First-principles data

Q: What does r2SCAN+rVV10 give for PtSnS4 in R-3m?
A: The shear modulus is 27 GPa and the Young's modulus is 68 GPa.

Q: What does PBEsol give for GaSc3O in Pm-3m, #221?
A: The shear modulus is 75 GPa and the Young's modulus is 185 GPa.

Task: estimate the r²SCAN result for PdHf3 in Cmcm, #63.
Answer: shear modulus 36 GPa and Young's modulus 99 GPa

Q: What does r²SCAN give for HfSbTe in P4/nmm, #129?
A: The shear modulus is 20 GPa and the Young's modulus is 55 GPa.

Q: What does r²SCAN give for BiNi2Y5 in I4/mcm, #140?
A: The shear modulus is 22 GPa and the Young's modulus is 60 GPa.

Task: estimate the r²SCAN result for LuTlO2 in R-3m, #166.
Answer: shear modulus 44 GPa and Young's modulus 116 GPa

Task: estimate the r²SCAN result for tetrarooseveltite (BiAsO4).
Answer: shear modulus 43 GPa and Young's modulus 118 GPa

Q: What does r2SCAN+rVV10 give for Al2Ca3SrGe2O12 in R3m, #160?
A: The shear modulus is 115 GPa and the Young's modulus is 287 GPa.

Q: What does r2SCAN+rVV10 give for Al2Mn3Si4 in I4/mmm, #139?
A: The shear modulus is 154 GPa and the Young's modulus is 365 GPa.

Q: What does r²SCAN give for TiCr2O5 in C2/c, #15?
A: The shear modulus is 112 GPa and the Young's modulus is 285 GPa.

Task: estimate the r²SCAN result for CaNaAt3 in R3c, #161.
Answer: shear modulus 7 GPa and Young's modulus 18 GPa

Task: estimate the r²SCAN result for NaFeS2 in Pna21.
Answer: shear modulus 11 GPa and Young's modulus 29 GPa

Task: estimate the r2SCAN+U result for BiFeO3 in Cm.
Answer: shear modulus 44 GPa and Young's modulus 111 GPa

Q: What does r2SCAN+rVV10 give for HfAs2S2 in R-3m, #166?
A: The shear modulus is 25 GPa and the Young's modulus is 59 GPa.

Q: What does r2SCAN+rVV10 give for PaSr2P3 in C2/m, #12?
A: The shear modulus is 41 GPa and the Young's modulus is 103 GPa.

Task: estimate the r2SCAN+rVV10 result for NaLi11P4 in P3m1.
Answer: shear modulus 33 GPa and Young's modulus 77 GPa

Task: estimate the r2SCAN+rVV10 result for SrSbO2I in Cmcm, #63.
Answer: shear modulus 27 GPa and Young's modulus 69 GPa

Task: estimate the r²SCAN result for ZnSb2 in C2/c, #15.
Answer: shear modulus 27 GPa and Young's modulus 68 GPa

Task: estimate the r²SCAN result for VGaO4 in Pa-3, #205.
Answer: shear modulus 18 GPa and Young's modulus 39 GPa

Task: estimate the r²SCAN result for InAgZr in F-43m, #216.
Answer: shear modulus 45.9 GPa and Young's modulus 120 GPa

Task: estimate the r2SCAN+rVV10 result for BiSb2As in R3m.
Answer: shear modulus 24 GPa and Young's modulus 60 GPa

Task: estimate the r2SCAN+rVV10 result for CuCsSe4 in P2_12_12_1, #19.
Answer: shear modulus 7 GPa and Young's modulus 19 GPa

Task: estimate the PBEsol result for OsB in P-6m2.
Answer: shear modulus 227 GPa and Young's modulus 568 GPa

Q: What does PBEsol give for AlZn2Ag in R-3m, #166?
A: The shear modulus is 38 GPa and the Young's modulus is 101 GPa.